DFT results

monoclinic HfO2 (P21/c), Ti on Hf's site, charge -2, spin 1, about C1 symmetry by r2SCAN on HSE06 geometries → net unpaired spin on all hafnium atoms combined 0.19 electrons, net unpaired spin on all oxygen atoms combined 0.29 electrons, net unpaired spin on all titanium atoms combined 1.52 electrons